crystal	space group	system	theory	result
RbSrCl3	P4/mbm	-	HSE06	elastic constant C44 8.46 GPa; Poisson's ratio (Hill average) 0.300; longitudinal speed of sound in a polycrystal 3.583 km/s; transverse speed of sound in a polycrystal 1.914 km/s; elastic Debye temperature 195.4 K
monoclinic C3Nb4TaTi	Cm	neutral Nb vacancy (site 2 of 4), 36-atom supercell, elemental reference states	PET-OMat-S (machine-learned potential)	formation energy 4.3 eV
tetragonal Au3La2RhZn4	P-4m2	neutral antisite Rh on the Au sublattice (5-fold site), 30-atom supercell, elemental reference states	r2SCAN	formation energy 0.1 eV
monoclinic Al5As25B5Ga13Si2	Cm	middle dopant pair	SevenNet-l3i5+D3(BJ) (machine-learned potential)	interaction energy of the pair (negative for attraction) -0.017 eV
tetragonal AlMn(101) surface	P4/mmm	d_slab = 6.4 Å	PBEsol	work function 4.7 eV
orthorhombic K2O6Si2Zn	C222_1	O-site P (site 4 of 4), substituted fraction x = 1/24	HSE06	lattice constant a 6.494 Å; lattice constant b 9.731 Å; lattice constant c 10.50 Å; mean distance from the doped site to its nearest neighbour 2.194 Å; change in volume per atom 3.656 %
monoclinic ordered GaSe0.5S0.5	Pm	2D sheet, 1 layer thick	r2SCAN+D3(BJ)	electron affinity 3.5 eV
monoclinic O2Si	C2/c	Si-site Te (site 1 of 2), substituted fraction x = 1/12	r2SCAN+D3(BJ)	substitution energy 7.4 eV